{"formula": "SrY2O4", "sg": "Pnma", "xc": "TASK", "computed excess of the least direct gap over the band gap in TASK [eV]": 0.00}
{"formula": "cubic BaSnO3", "sg": "Pm-3m", "xc": "TASK", "computed excess of the least direct gap over the band gap in TASK [eV]": 0.51}
{"formula": "monoclinic Sr2(O2)F2", "sg": "C2/m", "xc": "TASK", "computed excess of the least direct gap over the band gap in TASK [eV]": 0.11}
{"formula": "chalcopyrite MgSiAs2", "sg": "I-42d", "xc": "TASK", "computed excess of the least direct gap over the band gap in TASK [eV]": 0.00}
{"formula": "orthorhombic Ta3O7F", "sg": "Cmmm", "xc": "TASK", "computed excess of the least direct gap over the band gap in TASK [eV]": 0.65}